First-principles data

At the r2SCAN+rVV10 level, AlGaAs₂ (001) [P4̄m2] [zincblende (100)] on a ZnTe (110) [F4̄3m] substrate shows a work of separation of 0.262 J/m2, a smallest cross-interface atomic separation of 2.45 Å and a dipole potential step across the interface of 8.05e-05 eV. At the r2SCAN+rVV10 level, Pm-3m TmIn3(111) on R3m InSe(0001) (remark: this method failed a lab check: work of separation) shows a work of separation of 0.387 J/m2. At the r2SCAN+rVV10 level, Gd₃NbO₇ (100) [Cmcm] on a ScNiSb (110) [F4̄3m] substrate shows a work of separation of 1.54 J/m2 and a smallest cross-interface atomic separation of 1.98 Å. According to r2SCAN+rVV10, PrB₆ (111) [Pm3̄m] on an AlPO₄ (0001) [P3₁21] substrate (remark: this method failed a lab check: work of separation) has a work of separation of 0.962 J/m2.